Formula, Symmetry, Case, Theory, Result
AgS3Ta, No. 63, "tungsten replacing tantalum (W_Ta), in the growth that favours it most", r²SCAN with HSE06 band edges, formation energy at the VBM for charge state +1 1.21 eV; formation energy at the VBM for charge state 0 1.53 eV
La3CuSiS7, P63, "Mg on Cu's site, in the growth that favours it most", r²SCAN with HSE06 band edges, formation energy at the VBM for charge state +1 -1.11 eV; formation energy at the VBM for charge state 0 1.50 eV
AsCuGa2Te2, No. 119, "oxygen replacing arsenic (O_As), in the growth that favours it most", r²SCAN+rVV10 with HSE06 band edges, formation energy at the VBM for charge state -1 2.70 eV; formation energy at the VBM for charge state -2 3.87 eV; formation energy at the VBM for charge state -3 4.97 eV
Al5C3N, No. 194, "vacant carbon site (Vac_C), site 4f at 1/3 2/3 0.14, in the growth that favours it most", r²SCAN with HSE06 band edges, formation energy at the VBM for charge state +2 -1.33 eV